DFT results

At the r2SCAN meta-GGA level, a substitutional fluorine impurity (F_O) in amorphous InGaZnO$_4$ prepared by melt quenching at 270 K/ps (oxygen position formerly bound to one gallium (1.89 Å) and three zinc atoms (2.04, 2.04, 2.10 Å)) (remark: a learned potential made the glass; not checked against measurements; one site in one model; may include the glass's own relaxation; in a larger cell the conduction band may take its electrons; includes a lasting rearrangement of the glass) shows a trap depth E$_c$ − E$_t$ (+/-) of -0.89 eV.
According to HSE06 hybrid DFT, O-vacancy defect in a-In-Ga-Zn-O of metal composition In:Ga:Zn = 1:4:1 (atomic) (174-atom supercell, sample 5) (remark: a learned potential made the glass; not checked against measurements; the RPA puts such levels lower in energy) has an energy separation E$_C$ − E$_T$ for the +2/0 transition between the lowest-energy sites of the two charge states of 0.23 eV.
According to HSE06 hybrid DFT, N_O in a-Ga$_2$O$_3$ (on a threefold-coordinated O site with Ga neighbors at 1.81, 1.89 and 1.90 Å in the pristine host) (remark: a learned potential made the glass; not checked against measurements, and a related check on crystals missed; a single hole may be bound too weakly; one site in one model) has a trap depth E$_c$ − E$_t$ (+/0) of 1.34 eV, a trap depth E$_c$ − E$_t$ (0/-) of 1.38 eV, a trap level E$_t$ − E$_v$ (+/0) of 2.32 eV and a trap level E$_t$ − E$_v$ (0/-) of 2.28 eV.
At the HSE06 (relaxed in HSE06) level, O-vacancy defect in a-In-Ga-Zn-O of metal composition In:Ga:Zn = 3:1:1 (atomic) (168-atom supercell, sample 1) (remark: a learned potential made the glass; not checked against measurements; the RPA puts such levels lower in energy) shows an energy separation E$_C$ − E$_T$ for the +2/0 transition between the lowest-energy sites of the two charge states of -0.42 eV.
According to HSE06 (relaxed in HSE06), interstitial oxygen in amorphous indium zinc oxide (In:Zn = 5:1) (at a site where it rests at charge 0 as a peroxide ion, with O bonded to In at 2.19 Å, In at 2.26 Å, In at 2.37 Å, and O bonded to In at 2.18 Å, Zn at 2.20 Å, In at 2.23 Å) (remark: a learned potential made the glass; not checked against measurements, and a related check on crystals missed; one site in one model; a lower form of another sort isn't counted) has a trap depth E$_c$ − E$_t$ (0/-) of 0.13 eV, a trap depth E$_c$ − E$_t$ (-/2-) of 0.96 eV, a trap level E$_t$ − E$_v$ (0/-) of 1.81 eV and a trap level E$_t$ − E$_v$ (-/2-) of 0.99 eV.
At the HSE06 hybrid DFT level, free-standing hexagonal BN monolayer with one N atom replaced by C (remark: the conduction band edge is a weakly bound state; such values missed their lab check) shows a trap depth E$_c$ − E$_t$ (+/0) of 6.17 eV and a trap depth E$_c$ − E$_t$ (0/-) of 2.60 eV.
According to HSE06 (relaxed in HSE06), interstitial O in amorphous In-Zn oxide (In:Zn = 1:1) (at a site where it rests at charge 0 as a peroxide ion, with O bonded to Zn at 1.98 Å, Zn at 2.10 Å, In at 2.62 Å, and O bonded to Zn at 2.03 Å, In at 2.11 Å) (remark: a learned potential made the glass; not checked against measurements, and a related check on crystals missed; one site in one model) has a trap depth E$_c$ − E$_t$ (-/2-) of 0.90 eV and a trap level E$_t$ − E$_v$ (-/2-) of 1.04 eV.
At the HSE06 (relaxed in HSE06) level, the fluorine-on-oxygen substitutional defect in amorphous indium-gallium-zinc oxide (In:Ga:Zn molar ratio of 2:1:3) (at the oxygen site bound to zinc at 1.85 and 2.10 Å and to indium at 2.15 Å before defect formation) (remark: a learned potential made the glass; not checked against measurements; one site in one model; includes a lasting rearrangement of the glass) shows a trap depth E$_c$ − E$_t$ (+/-) of -1.18 eV.
According to HSE06 hybrid DFT, the nitrogen-on-oxygen substitutional defect in amorphous indium-gallium-zinc oxide (In:Ga:Zn molar ratio of 2:1:1) (oxygen position formerly bound to one zinc (1.98 Å) and three indium atoms (2.07, 2.15, 2.28 Å)) (remark: a learned potential made the glass; not checked against measurements, and a related check on crystals missed; the RPA puts such levels lower in energy; one site in one model) has a trap depth E$_c$ − E$_t$ (+/-) of 0.59 eV.
According to HSE06 (relaxed in HSE06), the nitrogen-on-oxygen substitutional defect in amorphous indium-gallium-zinc oxide (In:Ga:Zn molar ratio of 2:3:1) (at the oxygen site bound to gallium at 1.85 and 2.02 Å and to indium at 2.09 Å before defect formation) (remark: a learned potential made the glass; not checked against measurements, and a related check on crystals missed; the RPA puts such levels lower in energy; one site in one model; includes a lasting rearrangement of the glass) has a trap depth E$_c$ − E$_t$ (+/-) of 0.60 eV.
At the r2SCAN meta-GGA level, N on O's site in amorphous In-Zn oxide (In:Zn = 1:3) (at an O site originally bonded to Zn at 2.02 Å, In at 2.11 Å, In at 2.11 Å, In at 2.45 Å) (remark: a learned potential made the glass; not checked against measurements, and a related check on crystals missed; a single hole may be bound too weakly; one site in one model) shows a trap depth E$_c$ − E$_t$ (+/0) of 0.51 eV, a trap depth E$_c$ − E$_t$ (0/-) of 0.13 eV, a trap level E$_t$ − E$_v$ (+/0) of 0.44 eV and a trap level E$_t$ − E$_v$ (0/-) of 0.82 eV.
At the HSE06 hybrid DFT level, the fluorine-on-oxygen substitutional defect in amorphous indium-gallium-zinc oxide (In:Ga:Zn molar ratio of 5:1:6) (O site, d(O–Zn) = 2.02, 2.03 Å and d(O–In) = 2.17, 2.19 Å in the pristine structure) (remark: a learned potential made the glass; not checked against measurements; one site in one model) shows a trap depth E$_c$ − E$_t$ (+/-) of -0.66 eV.